DFT results

HSE06-D3(BJ)//r²SCAN+rVV10 run on Si(100) 2×1 with both atoms of every dimer bearing one F, etch step (*O)2(*SiF)SiF + F(g) → (*O)(*SiF)SiF2 + *O• (F• breaking the Si-O back bond, from the Si side; O inserted in two of its back bonds), 1.18 nm² surface cell (remark: this method missed its lab check on barriers; a barrierless path may exist; its electronic state is in doubt; other bonds change too; semilocal DFT tends to lower or remove radicals' barriers; the saddle covers only a later part of the step; the saddle covers only part of the step) finished: reverse barrier = 1.54 eV
HSE06-D3(BJ)//r²SCAN+rVV10 run on SiO2(101) surface (α-cristobalite) bearing 4.9 OH/nm² as single silanols, reaction O-SiH(NMe2)2* → O-SiH(NMeCH2)* + HNMe2 (hydrogen transfer between ligands; following O-H* + SiH(NMe2)3 → O-SiH(NMe2)2* + HNMe2; the grafted Si is bonded to one O of the surface), 1.63 nm² surface cell (remark: not checked against measurements; a lower path may exist; other bonds change too) finished: activation energy of the reverse reaction starting from the adsorbed products = 1.18 eV